Task: estimate the r2SCAN+rVV10 result for Rb3LaSc2Te6 [C2/m].
Answer: Rb 4p orbital occupancy per atom 6.0, occupied Rb 4p band center relative to the valence band maximum -11.30 eV, La 5d orbital occupancy per atom 1.8, La 4f orbital occupancy per atom 0.2, occupied La 4f band center relative to the valence band maximum -1.02 eV and Sc 3d orbital occupancy per atom 1.6